DFT results

When a freestanding (101)-oriented HfO2 thin film 8 cation layers thick, cut from the ferroelectric orthorhombic Pca2_1 phase (polar axis c, in-plane lattice relaxed, with areas as cut, with 1 × (OH⁻ added on the positive face and H⁺ added on the negative face) per 36 Å² cell) is calculated with r²SCAN+rVV10 (remark: not checked against measurements), the ⟨M–O⟩ bond length of 2-coordinated O at the negative polar (P⁻) termination is 1.97 Å, the mean net atomic charge from Bader analysis for oxygen bonded to 2 cations on the face at the negative end of the polarisation is -1.25 e, the ⟨M–O⟩ bond length of 3-coordinated O at the negative polar (P⁻) termination is 2.12 Å, the mean net atomic charge from Bader analysis for oxygen bonded to 3 cations on the face at the negative end of the polarisation is -1.31 e, the average M–OH distance for OH bridging 2 metal centers on the P− side is 2.20 Å and the mean Bader charge on OH bonded to 2 cations at the negative polar face is -0.70 e.
We ran r²SCAN+rVV10 on a freestanding (110)-oriented Hf0.5Zr0.5O2 thin film 8 cation layers thick, cut from the ferroelectric orthorhombic Pca2_1 phase (bare slab strained biaxially to -1.5%, with c as the polar axis and Hf planes alternating with Zr planes) (remark: not checked against measurements) and found that its mean bond distance from surface O to its 2 nearest-neighbor cations is 2.01 Å, its average Bader charge of 2-fold coordinated surface O is -1.26 e, its mean bond distance from surface O to its 3 nearest-neighbor cations is 2.09 Å and its average Bader charge of 3-fold coordinated surface O is -1.31 e.
When a freestanding (010)-oriented ZrO2 thin film 6 cation layers thick, cut from the ferroelectric orthorhombic Pca2_1 phase (polar c direction, ε∥ = -3% (biaxial), both faces bare) is calculated with r²SCAN+rVV10 (remark: not checked against measurements), the mean d(M–O_2c) on the higher-E_vac face is 2.02 Å, the average Bader charge of O bonded to 2 cations at the surface with the higher vacuum level is -1.27 e, the mean d(M–O_3c) on the higher-E_vac face is 2.09 Å, the average Bader charge of O bonded to 3 cations at the surface with the higher vacuum level is -1.32 e, the mean d(M–O_4c) on the higher-E_vac face is 2.24 Å and the average Bader charge of O bonded to 4 cations at the surface with the higher vacuum level is -1.34 e.